{"formula": "C26H22CuN4O10", "sg": "P-1, No. 2", "xc": "r2SCAN+rVV10", "magnetization M [μB/atom]": 0.02}
{"formula": "Na2V3F8", "sg": "C2/m", "xc": "DFT-HSE06", "calculated minimum direct band gap [eV]": 3.50}
{"formula": "Pb3Ba", "sg": "R-3m, No. 166", "xc": "DFT-r2SCAN", "mean Ba Bader volume [Å3]": 29.2, "mean Pb Bader volume [Å3]": 35.9}
{"formula": "scandium(III) selenide", "sg": "P-3m1, No. 164", "xc": "r2SCAN+rVV10 shifted to the HSE06 gap", "static refractive index n(0)": 2.73, "optical dielectric constant": 7.47, "589 nm refractive index": 3.04, "optical anisotropy Δn in the long-wavelength limit": 0.250, "birefringence (λ = 589 nm)": 0.368, "optical absorption edge at 1 μm⁻¹ (direct transitions only) [eV]": 2.81}
{"formula": "Li2MoO6Te", "sg": "P21/c, No. 14", "xc": "DFT-r2SCAN", "effective mass of electrons at an angle of 17° to the crystallographic a axis [m_e]": 2.9, "electron mass 17° off the ab-plane normal [m_e]": 5.2, "electron effective mass along b [m_e]": 27}
{"formula": "C14H17N3S", "sg": "P-1, No. 2", "xc": "r2SCAN+rVV10", "electric field gradient (EFG) V_zz at sulfur nuclei [×10²¹ V/m²]": 19.2, "quadrupole asymmetry parameter for sulfur": 0.80, "magnitude of the S quadrupole coupling constant [MHz]": 32.2, "highest ν_NQR(S) [MHz]": 17.7}
{"formula": "CuRhSc2", "sg": "Fm-3m, No. 225", "xc": "DFT-r2SCAN", "remark": "metallic, and in good metals electrons carry most of the heat", "K/μ": 2.84, "longitudinal speed of sound [km/s]": 5.29, "transverse speed of sound [km/s]": 2.59, "average elastic wave velocity v_m [km/s]": 2.91, "T_Debye [K]": 338, "minimum lattice contribution to the thermal conductivity [W m-1 K-1]": 0.89}
{"formula": "Cs2Sn3Sb2S10", "sg": "P21/c", "xc": "r2SCAN+rVV10", "effective mass of electrons [m_e]": 1.40}